Ga₃Ba, film with its surfaces parallel to the (101̄1) planes, about 7 Å thick, with Sn for the outermost Ga by SOGGA -> work function 3.48 eV
MgPSe₃, Si incorporated on the P sublattice (SiP) in a sheet, 25% Si by LDA (remark: doubtful) -> work function 6.32 eV
monoclinic PtBa₄P (space group C2/c, no. 15), (001) surface, 9.5 Å film by r2SCAN+SOC -> work function 2.31 eV
Sn₂RhCa, film with its surfaces parallel to the (001) planes, about 15 Å thick, with Pb for the outermost Sn by SCAN+rVV10 -> work function 3.94 eV
metallic rhodium (Rh), film with its surfaces parallel to the (0001) planes, about 13 Å thick, with Pd for the outermost Rh by HSE06 -> work function 5.02 eV
HfAgZn, (10-10) film, about 13 Å thick (on the ordered crystal's own axes), with Cu for the outermost Ag by r²SCAN -> work function 4.25 eV
tetragonal CeC2 (space group I4/mmm), (110) surface, 15.7 Å film by r2SCAN+D4 -> work function 2.50 eV; vs experiment: CeC2 (I4/mmm): work function = 2.49 eV
Pt₂Hf₃Sc, film with its surfaces parallel to the (110) planes, about 8 Å thick (on the ordered crystal's own axes) by r²SCAN -> work function 3.34 eV